DFT results

PtNi2Nb2 (space group #127) was studied in r2SCAN, where its unscreened free-electron (Drude) plasma energy equals 3.82 eV, its lowest bare plasma energy over all polarisations equals 3.01 eV, its lowest plasmon energy ħω_pl equals 9.76 eV, its fraction of incident sunlight absorbed by an opaque specimen equals 43 %, its visible transmittance T_vis at a film thickness of 10 nm equals 15 % and its energy width ΔE of the hyperbolic window equals 0.00 eV.